Calculated properties

optB88-vdW//r2SCAN+rVV10 predicts that (1-ethyl-1,4-cyclohexadiene)(ethylbenzene)ruthenium adsorbed on a full inhibitor layer of aniline (bound by aniline → C6H6N* + ½ H2; 5.4 per nm²) on clean Cu(111) (1.48 nm² cell) (remark: not checked against measurements) has an adsorption energy for molecular (undissociated) adsorption, negative if favourable of -0.92 eV. optB88-vdW//r2SCAN+rVV10 gives H2 adsorbed on a-HfO2 (6.7 OH/nm²) after the reaction O-H* + Mo(NtBu)2(NMe2)2 → O-Mo(NtBu)2(NMe2)* + HNMe2 (2.39 nm² cell) (remark: not checked against measurements; one patch of a glass that a learned potential made; the reference surface relaxed to a lower form) an adsorption energy for molecular (undissociated) adsorption, negative if favourable of -0.10 eV. r2SCAN+rVV10 gives (1,3-cyclohexadiene)(p-cymene)ruthenium adsorbed on a full inhibitor layer of aniline (bound by aniline → C6H6N* + ½ H2; 4.5 per nm²) on bare TiN(100) (1.78 nm² cell) (remark: not checked against measurements) an adsorption energy for molecular (undissociated) adsorption, negative if favourable of -0.63 eV. r2SCAN+rVV10 predicts that bis(ethylcyclopentadienyl)ruthenium adsorbed on clean Ru(10-10) (0.92 nm² cell) (remark: crowded by its periodic images; its electronic state is in doubt; r2SCAN+rVV10's magnetism here may be an artefact; the adsorbed molecule has a nearly broken bond) has an adsorption energy for molecular (undissociated) adsorption, negative if favourable of -3.80 eV. RPBE//r2SCAN+rVV10 predicts that tricarbonyl(trimethylenemethane)ruthenium adsorbed on W(110), with half a layer of O in threefold hollows (2×1) (1.13 nm² cell) (remark: not checked against measurements; a bond of the adsorbed molecule is much longer than in the gas; a lower, reacted state exists) has an adsorption energy for molecular (undissociated) adsorption, negative if favourable of 1.39 eV. optB88-vdW//r2SCAN+rVV10 gives bis(cyclopentadienyl)ruthenium adsorbed on hydroxylated α-cristobalite SiO2(101) (4.9 single silanols/nm²) (1.63 nm² cell) (remark: not checked against measurements) an adsorption energy for molecular (undissociated) adsorption, negative if favourable of -0.93 eV.